Calculated properties

Calculations on an In atom (bonded to 6 O; 3.15 Å from the defect) at interstitial H (charge -1; as a hydroxyl; nearest metals Ga at 2.4 Å, Ga at 2.4 Å, Zn at 2.5 Å, In at 3.1 Å and In at 3.2 Å) in a-InGaZnO4 (cooling rate 3 K/ps) with LAK on r²SCAN geometries (remark: such values missed their lab check, which had only other elements; a learned potential made the glass; metals trap two of the electrons, and in HSE06 such forms are almost never as stable as charge +1; includes a lasting rearrangement of the glass) yield a ¹¹⁵In C_Q of 258 MHz.